DFT results

1. TiWCSi (R3m): LAK (remark: doubtful: it includes the strain energy of another functional's geometry) formation energy from the elements -0.24 eV per atom